[DD-PBE0 on HSE06 geometries] 4H-carborundum, O–O defect pair (O_i–O_i), 4H polytype, charge -1, spin 1/2, about C1 symmetry, nucleus: C with 4 Si at 1.87 to 1.92 Å, 4.56 Å from the atom with the most spin (remark: this charge is never the stable one): A_iso(¹³C) = 19.9 MHz, ¹³C anisotropic hyperfine parameter b (A∥ = a + 2b) = 6.72 MHz, site spin magnetisation (Voronoi-cell integration) = 0.062 electrons